## pristine Si(001)(2×1), band of the bend of SiH bonded to two Cl and Ge (the lower in wavenumber of 2 such; one mode per cell) at the reacting site after the step SiH2Cl2(g) → SiHCl2* + H* (at neighbouring atoms of two dimers in one row (bare Ge and bare Ge)), cell area 2.4 nm²
r2SCAN+rVV10 results
remark: the product may have lower forms
harmonic wavenumber: 730 cm-1
harmonic wavenumber with D in place of H: 553 cm-1

## amorphous SiO2 with a surface OH density of 4.1 nm⁻², band of the rock of CH3 bonded to Si (mixed with the symmetric Si-O stretch of O bonded to two Si; the 2nd highest in wavenumber of 3 such; 2 modes per cell) at the reacting site after the step O-H* + O-SiMe2(NMe2)* → (O)2SiMe2* + HNMe2 (earlier: SiMe2(NMe2)2 binds at O-H and loses NMe2 as HNMe2), cell area 1.5 nm²
PBEsol results
remark: such values missed their lab check in r2SCAN+rVV10; one small patch, and a learned potential made the glass; the product may have lower forms
harmonic wavenumber (intensity-weighted mean): 737 cm-1

## monoclinic HfO2 [P21/c], interstitial N, charge +1, C1 symmetry, local vibrational mode: the only one
HSE06 at r2SCAN's lattice results
remark: its lab check passed, but had no case like this
harmonic wavenumber: 945 cm-1

## hydroxylated β-Ga2O3(010), with 5.8 terminal OH and 5.8 bridging OH per nm², band of the O-H stretch of weakly hydrogen-bonded OH bonded to Ga (2 modes per cell), 1.4 nm² cell
PBEsol results
remark: such values missed their lab check in r2SCAN+rVV10
harmonic wavenumber (intensity-weighted mean): 3654 cm-1